| Formula | System | Method | Kinetic energy of the Si along the normal (at 5.74 fs) [eV] | Kinetic energy of the Si along the normal (at 11.88 fs) [eV] | Kinetic energy of the Si along the normal (at 17.35 fs) [eV] | Kinetic energy of the Si along the normal (at 24.35 fs) [eV] | Kinetic energy of the Si along the normal (at 30.72 fs) [eV] | Kinetic energy of the Si along the normal (at 39.22 fs) [eV] |
|---|---|---|---|---|---|---|---|---|
| Si(111):H (1 H on each outermost Si) | recoil ejection of Si from the surface, kick along the outward normal to the Si atom, which has 4 Si-Si bonds to the surface and lies 2.26 Å below the highest atom, 1.15 nm² cell at 0 K, one trajectory after a recoil of 13.28 eV | r2SCAN molecular dynamics | 12.02 | 10.29 | 9.23 | 7.81 | 6.54 | 4.93 |